Calculated properties

When an H atom (neighbours Zn at 1.67 Å (which has 3 O), In at 2.00 Å (3 O); nearest O at 2.41 and 2.56 Å) at an O vacancy holding one H (charge -1; as H on metal; the missing O was bonded to 3 In and 1 Zn; nearest metals In at 1.6 Å, In at 2.0 Å, Zn at 2.3 Å, In at 2.7 Å and In at 3.6 Å) in amorphous indium-zinc oxide (1:3 In:Zn) is calculated with LAK on r2SCAN geometries (remark: such values missed their lab check, which had only other elements; a learned potential made the glass; it may ionize in a larger cell; metals trap two of the electrons, and in HSE06 such forms are almost never as stable as charge +1), the ²H quadrupole coupling C_Q (eQV_zz/h) is 0.057 MHz and the quadrupolar asymmetry is 0.31.
When h-BN-like GaN with 16.7% In substitution on the cation sublattice, layers constrained to be planar (clamped to the wurtzite phase's (0001) plane at +3% biaxial strain, one quasi-random Ga40In8N48 cell) is calculated with r2SCAN (remark: not checked against measurements), the a-axis lattice constant is 3.341 angstrom and the lattice constant c is 4.899 angstrom.